Within RPBE on r²SCAN geometries, V at an Ru site in a-Ru70Ta30 (averaged over sites) (remark: not checked against measurements; a learned potential made the glass; sites were chosen for an easy hop of the host's atom) is found to have a binding energy to a neighbouring Ru vacancy (positive if they attract) of 0.09 eV and a barrier to hop into a neighbouring Ru vacancy of 0.24 eV.